With r²SCAN, we obtain for AcLaN4Np (I4mm, tetragonal) an electron effective mass of 0.83 mₑ.
Calculations on HfO4Sr2 (Pbam, orthorhombic) with r²SCAN yield an electron effective mass of 0.60 mₑ.
Calculations on CsLiS (P4/nmm, tetragonal) with r²SCAN+rVV10 yield an electron effective mass of 0.72 mₑ.
With r²SCAN+rVV10, we obtain for Ce2Cl2Ge (P-3m1, trigonal) an electron effective mass of 0.49 mₑ.
Calculations on CuHfNaS3 (Cmcm, orthorhombic) with r²SCAN yield an electron effective mass of 0.67 mₑ.
With r²SCAN, we obtain for K2ZrSi3O9 (P63/m) an electron effective mass of 0.56 mₑ.
With r²SCAN, we obtain for LaAcN2 (R-3m) an electron effective mass of 0.27 mₑ.
Calculations on Na3ErBi2Se6 (C2/m) with r²SCAN+rVV10 yield an electron effective mass of 0.47 mₑ.
Calculations on Cl2O2Sr3 (C2/m, monoclinic) with r²SCAN+rVV10 yield an electron effective mass of 0.44 mₑ.
Calculations on AgCd2GaTe4 (I-42m, tetragonal) with r²SCAN+rVV10 yield an electron effective mass of 0.10 mₑ.
Calculations on AgBS2 (R3c, rhombohedral) with r²SCAN yield an electron effective mass of 1.80 mₑ.
With r²SCAN, we obtain for H5KO9S2 (P21/c, monoclinic) an electron effective mass of 0.57 mₑ.